{"compound": "Zr3NiAs2", "space_group": "Pnma", "system": "(201) surface, no spin", "method": "r2SCAN", "γ_surf [J m-2]": 1.64}
{"compound": "Ba3HfSn12O16", "space_group": "Pm", "method": "r2SCAN", "crystal density [g cm⁻³]": 5.98, "energy relative to competing phases [meV atom⁻¹]": 216, "E_coh per atom [eV atom⁻¹]": 4.78}
{"compound": "Ti2Sn", "space_group": "P6_3/mmc", "method": "r2SCAN", "modulus of rigidity [GPa]": 67, "Young's modulus [GPa]": 169}
{"compound": "Cd8Se7S(100) slab", "space_group": "F-43m", "method": "r2SCAN", "γ_surf [J m-2]": 0.48}
{"compound": "Ti3Sn2O10(110) slab", "space_group": "P-42_1m", "system": "on: cation", "method": "r2SCAN", "energy change upon NH3 adsorption on a metal or metalloid ion [eV]": -1.89}
{"compound": "Lu2CdO4", "space_group": "Fd-3m", "system": "O vacancy", "method": "the study of a defect (r²SCAN, against HSE06's band edges)", "defect formation energy for a midgap Fermi level, minimized over the allowed atomic chemical potentials [eV]": 1.53}
{"compound": "Ti6C5", "space_group": "C2/m", "system": "isolated Hf solute atom", "method": "r2SCAN", "Ti-site substitutional solution enthalpy of Hf [eV]": -0.82, "enthalpy of solution of Hf substituting for Ti at the solubility limit [eV]": 0.31, "misfit volume of substitutional hafnium on the titanium sublattice [Å³]": 4.7}
{"compound": "Ti4TaMo", "space_group": "C2/m", "method": "r2SCAN", "remark": "the magnetic order is undecided", "total magnetic moment per atom [μB per atom]": 0.00}
{"compound": "stannite Cu2HgSnTe4(001) slab", "method": "the study of adsorption in BEEF-vdW (on RPBE's structures)", "BEEF-vdW ensemble uncertainty in the H adsorption energy [eV]": 0.14, "BEEF-vdW ensemble uncertainty in the S adsorption energy [eV]": 0.09, "BEEF-vdW error estimate for the adsorption energy of hydrogen relative to that of sulfur [eV]": 0.10}
{"compound": "Pt2Al", "space_group": "Pnma", "method": "r2SCAN", "crystal density [g cm⁻³]": 15.82, "energy relative to competing phases [meV atom⁻¹]": -11, "E_coh per atom [eV atom⁻¹]": 5.89, "N(E_F) [per eV per atom]": 0.36}
{"compound": "HfW31", "space_group": "Fm-3m", "method": "r2SCAN", "modulus of rigidity [GPa]": 156, "Young's modulus [GPa]": 401}
{"compound": "LuCu2Si2", "space_group": "I4/mmm", "method": "r2SCAN", "modulus of rigidity [GPa]": 79, "Young's modulus [GPa]": 196}
{"compound": "magnesium silicide (Mg2Si)", "space_group": "Fm-3m", "method": "r2SCAN", "bulk elastic modulus [GPa]": 58, "lab value": "bulk modulus = 57 GPa"}
{"compound": "Sr3Al5", "space_group": "P63/mmc", "method": "r2SCAN", "heat of formation [eV atom⁻¹]": -0.29}
{"compound": "Sr3Cu2Sc2O5S2", "space_group": "I4/mmm", "system": "(001) surface", "method": "r2SCAN", "γ_surf [J m-2]": 0.74}
{"compound": "Ni7PtSi8", "space_group": "P-1", "system": "isolated Sb solute atom", "method": "r2SCAN", "Sb solution energy E_sol [eV]": 1.13, "enthalpy of solution of Sb at saturation [eV]": 1.38, "change in crystal volume on incorporating a single antimony impurity [Å³]": 9.5, "excess of the dissolution enthalpy at saturation over its element-referenced value [eV]": 0.25}
{"compound": "Cd2Si2BiP3", "space_group": "C2", "method": "HSE06", "calculated bandgap energy [eV]": 1.18}
{"compound": "Pb2HfTiO6", "space_group": "I4mm", "method": "HSE06", "volume [Å3/atom]": 13.4}
{"compound": "Y16TiMo15O48", "space_group": "P-1", "method": "r²SCAN+U", "calculated bandgap energy [eV]": 1.76}
{"compound": "beta-divanadium nitride", "space_group": "P-31m", "system": "isolated Rh solute atom", "method": "r2SCAN", "Rh solution energy E_sol [eV]": 1.75, "enthalpy of solution of Rh at saturation [eV]": 2.12, "change in crystal volume on incorporating a single rhodium impurity [Å³]": 2.4}
{"compound": "MgCd3Te4", "space_group": "P-43m", "method": "the Wannier-Mott model (on r²SCAN's masses and permittivity)", "remark": "by the Wannier-Mott model", "calculated excitonic binding energy entering the optical bandgap [eV]": 0.03}
{"compound": "Pd6Ag3Sb", "space_group": "P2_1/m", "method": "r2SCAN", "r2SCAN-calculated hydrogen adsorption energy ΔE_H [eV]": -0.63, "r2SCAN-calculated sulfur adsorption energy ΔE_S [eV]": -1.351, "difference in adsorption energies (H minus S) at the r²SCAN level [eV]": 0.72}
{"compound": "ThPdAl", "space_group": "P-62m", "method": "r2SCAN", "volume [Å3/atom]": 21.4}
{"compound": "Ti2V3C4", "space_group": "C2/m", "system": "isolated As solute atom", "method": "r2SCAN", "C-site substitutional solution enthalpy of As [eV]": 2.28, "enthalpy of solution of As substituting for C at the solubility limit [eV]": 3.69, "misfit volume of substitutional arsenic on the carbon sublattice [Å³]": 13.3}
{"compound": "TbRuCu", "space_group": "Imma", "method": "r²SCAN+rVV10", "bulk elastic modulus [GPa]": 144}
{"compound": "nickel tellurite (NiTeO3)", "space_group": "Pnma", "system": "(001) surface plane", "method": "r2SCAN", "valence band maximum below the vacuum level [eV]": 5.67}
{"compound": "orthorhombic praseodymium gallate", "method": "r²SCAN+rVV10", "remark": "4f levels left out", "calculated bandgap energy [eV]": 4.51}
{"compound": "Y31TcAg32", "space_group": "Im-3m", "method": "r2SCAN", "bulk elastic modulus [GPa]": 72}
{"compound": "Cd2SnSiAs4(101) slab", "space_group": "I-4", "method": "r²SCAN+rVV10", "remark": "may be polar", "γ_surf [J m-2]": 0.84}
{"compound": "La2InO2", "space_group": "I4/mmm", "system": "neutral vacant O site (Va(O)), O-rich regime", "method": "r2SCAN", "defect formation energy [eV]": 6.16}
{"compound": "CaCuSn3", "space_group": "I4mm", "method": "r2SCAN", "crystal density [g cm⁻³]": 6.09, "energy relative to competing phases [meV atom⁻¹]": 100, "E_coh per atom [eV atom⁻¹]": 3.39, "N(E_F) [per eV per atom]": 0.27}
{"compound": "barium metatantalate (BaTa2O6)", "space_group": "Pbam", "method": "HSE06", "volume [Å3/atom]": 13.9}